Calculated properties

At the MACE-MPA-0 (machine-learned potential) level, a neutral Sn-on-Pd antisite (site 4 of 5) in Pd14SnSb (space group P4/mmm) (32-atom cell, from the pure elements) shows a defect formation energy of -2.12 eV.

According to MACE-MPA-0 (machine-learned potential), a neutral Al vacancy in Zr2Pt2GaAl (space group P-6m2) (36-atom cell, from the pure elements) has a defect formation energy of 2.31 eV.